Simulation summary

At the TASK level, a neutral P interstitial in MgV2P2O10 in C2/m (30-atom cell) shows a net spin moment of the cell of 6.998 μB and a largest spin moment on one atom of 2.337 μB.

According to DFT (r2SCAN), the (010) surface of TlInF₃ (thallium indium fluoride) in No. 12 (6.5 Å thin film) has a surface energy of 0.3 J/m².

According to r2SCAN+SOC, substitutional Al on the Pt site (6-fold site) in SrPt₄B (strontium platinum boride) in No. 191 (substitution level 1/24) has a density of states within about 0.4 eV of the Fermi level of 0.376 states/eV per atom.

According to DFT-LDA, W substituting for Sn in 1T-SnSe2 in P-3m1 (1 in 9) (remark: doubtful: it relaxed to a cell whose proportions differ from the given one's by over 8%) has a substitution energy of 0.6 eV.